Simulation summary

Ru4YLaSb4 [C2/m, #12] was studied in MACE-MPA-0 (machine-learned potential), where its K0 equals 112 GPa.
Sn4S2SeTe [Pm, #6] (under biaxial strain of -1.5% in the (001) plane) was studied in DFT-PBEsol (remark: doubtful: the gap is so narrow that the bands may be crossed or inverted), where its calculated lowest direct bandgap equals 0.651 eV.
Within DFT-PBE, AlN [Fm-3m] (-1.5% biaxial strain in the (110) plane) is found to have an energy difference ΔE with respect to the unstrained lattice of 8.321 meV/atom and an avg. in-plane stress (+ = tension) of -10.48 GPa.
aluminum arsenide [P6_3mc, #186] (constrained to the AlP lattice) was studied in DFT-HSE06, where its calculated lowest direct bandgap equals 2.949 eV. Measurements on unstrained AlAs (zincblende, F-43m) find a smallest direct gap of 3.02 eV (300 K).
MoCaSr2O6 [Fm-3m, #225] was studied in DFT-PBEsol, where its ΔEf equals -2.72 eV/atom.
Within DFT-PBEsol, vanadium(III) oxyfluoride [P2_1/c, #14] (-0.5% strain applied along the [001] axis) is found to have an a-axis length of 5.071 Å, a b lattice parameter of 4.846 Å, a c-axis lattice parameter of 4.962 Å, a D_calc of 4.777 g/cm³, a mean nearest-neighbor separation of 2.012 Å and a shortest O–neighbor distance in the first coordination shell of 1.987 Å. As measured, unstrained VOF (rutile, P42/mnm) has a density of 4.46 g/cm³ (directly observed density).
TiSnSr2O6 [P4/mmm, #123] was studied in PBE0, where its calculated lowest direct bandgap equals 4.524 eV.
LiSbTe2 [P4/mmm] was studied in DFT-PBEsol, where its volume equals 27.3 Å3/atom.
Within DFT (LDA), PbSi5N8 [Pm, #6] is found to have a calculated lowest direct bandgap of 1.720 eV.
calcium hydride [P4_2/mnm, #136] was studied in DFT-r2SCAN, where its calculated lowest direct bandgap equals 3.244 eV.
GeSiO4 [Fmmm, #69] was studied in DFT-r2SCAN, where its calculated band gap equals 4.82 eV.
ZrHfSc4O10 [Amm2, #38] (-1.5% biaxial strain parallel to (001), zero out-of-plane strain) was studied in DFT-PBEsol, where its calculated lowest direct bandgap equals 4.620 eV.
SiCO4 [P2, #3] (+4.5% biaxial strain parallel to (001), zero out-of-plane strain) was studied in SevenNet-0 (machine-learned potential), where its softest optical mode frequency at q = 0 (negative if unstable) equals 77.92 cm^-1.
Within DFT (LDA), Pb2SnGe3 [I-4m2, #119] is found to have an average DOS within approximately ±0.2 eV of the Fermi level of 0.139 states/eV per atom.
GaIn3P4 [P-43m, #215] (under biaxial strain of -1.2% in the (111) plane) was studied in DFT-PBE, where its a-axis length equals 5.810 Å, its D_calc equals 4.556 g/cm³, its mean nearest-neighbor separation equals 2.460 Å, its shortest In–neighbor distance in the first coordination shell equals 2.550 Å, its longest In–X distance (X = first-shell neighbor) equals 2.566 Å and its out-of-plane strain normal to (111) equals 0.649 %.
Within MS2, SnSiO4 [P2, #3] (remark: doubtful) is found to have a direction-averaged hole mass mh (harmonic mean) of 3.323 mₑ.